rev-vdW-DF2 run on reaction Rh(acac)(CO)2* + O* → Rh(CH3C(O)CHC(CH2)O)(CO)2* + OH* on Rh(111) precovered with 7.6 O per nm², 1.57 nm² cell, acac: acetylacetonate (remark: this method missed its lab check on clean surfaces' barriers; the layer rearranges into a higher form than its reference, and a lower one may exist; the search may have missed a lower arrangement of the layer) finished: activation barrier from the separately adsorbed reactants = 0.93 eV
r2SCAN+rVV10//rev-vdW-DF2 run on the reaction Ir(CH2CHCH2)3* + H* → Ir(CH2CHCH2)2* + CH3CHCH2* on Ir(111) (remark: the same calculation in rev-vdW-DF2 missed its lab check; only an estimate, as no saddle converged) finished: activation barrier from the separately adsorbed reactants = 0.87 eV
RPBE//rev-vdW-DF2 run on reaction TaBr5* + AlCl2* → TaBr4* + AlBrCl2* on the Al-terminated Al3Ta(110) surface (remark: further bonds break past the saddle) finished: activation barrier from the separately adsorbed reactants = 0.21 eV
RPBE//rev-vdW-DF2 run on cyclo[C(CC)CCC(CH)CHCH]* + O* → cyclo[C(C)CCC(CC)CHCH]* + OH* on Ru(10-15) finished: activation barrier from the separately adsorbed reactants = 1.75 eV
rev-vdW-DF2 run on reaction step from WF6* and BH2* to WF5* and BH2F* on the W(110) facet (remark: this method missed its lab check; an adsorbed state has a lower form, perhaps behind a barrier; the path may rise further; only an estimate, as no saddle converged; further bonds break past the saddle) finished: activation barrier from the separately adsorbed reactants = 0.37 eV
r2SCAN+rVV10//rev-vdW-DF2 run on reaction Mo((CH3)3CN)2(N(CH3)2)2* + O* → Mo(CH3C(CH2)(CH3)N)((CH3)3CN)(N(CH3)2)2* + OH* on Mo(110) (remark: the same calculation in rev-vdW-DF2 missed its lab check) finished: activation barrier from the separately adsorbed reactants = 1.66 eV
rev-vdW-DF2 run on adsorbed Nb(CH3O)2 + adsorbed H → adsorbed Nb(CH3O) + adsorbed CH3OH on Si-terminated NbSi2(10-12) (remark: this method missed its lab check; a lower path, on which other bonds change too, may exist; only an estimate, as no saddle converged) finished: activation barrier from the separately adsorbed reactants = 1.92 eV
optB88-vdW//rev-vdW-DF2 run on the reaction AlI* + H* → Al* + HI* on Al/Ni-terminated NiAl(110) (remark: the same calculation in rev-vdW-DF2 missed its lab check; only an estimate, as no saddle converged) finished: activation barrier from the separately adsorbed reactants = 2.15 eV
RPBE//rev-vdW-DF2 run on the reaction Me-amd* + NH3* → HMe-amd* + NH2* on Ni(111), HMe-amd: N,N'-dimethylacetamidine, Me-amd: N,N'-dimethylacetamidinate finished: activation barrier from the separately adsorbed reactants = 1.19 eV
RPBE//rev-vdW-DF2 run on reaction Ti(CH3CH(CH3)O)2* + H* → Ti(CH3CH(CH3)O)* + CH3CH(CH3)OH* on Si-terminated C49-TiSi2(021) (axes a < c < b) (remark: the surface itself rearranges; only an estimate, as no saddle converged) finished: activation barrier from the separately adsorbed reactants = 1.11 eV
rev-vdW-DF2 run on reaction HCl* + O* → OH* + Cl* on Ru/Si-terminated CsCl-type RuSi(110) (remark: this method missed its lab check) finished: activation barrier from the separately adsorbed reactants = 0.09 eV
r2SCAN+rVV10//rev-vdW-DF2 run on reaction SiN(CH3)2* + H* → HN(CH3)2* + Si* on Mo/Si-terminated tetragonal MoSi2(110) (remark: the same calculation in rev-vdW-DF2 missed its lab check) finished: activation barrier from the separately adsorbed reactants = 1.39 eV